Simulation summary

In3Pd2Sc3 in P-62m, hexagonal by r2SCAN -> lattice parameter along the a axis 7.432 Å, cell length c 3.395 Å
HfCoNiGa in F-43m, Al substituting for Ga, 1 in 8 by r2SCAN -> lattice parameter along the a axis 6.045 Å, average of the 8 shortest interatomic distances from the doping site 2.603 Å, ΔV/V (per-atom volumes) 0.113 %
MgRh2PtB in P4/mmm, P substituting for B, 1 in 8 by r2SCAN -> lattice parameter along the a axis 4.124 Å, cell length c 4.154 Å, average of the 6 shortest interatomic distances from the doping site 2.162 Å, ΔV/V (per-atom volumes) 2.615 %
Mg2MnRh3 in P4/mmm, tetragonal, Zn_Mg, 1/8 substitution by r2SCAN -> lattice parameter along the a axis 3.054 Å, cell length c 9.204 Å, average of the 14 shortest interatomic distances from the doping site 2.813 Å, ΔV/V (per-atom volumes) -0.976 %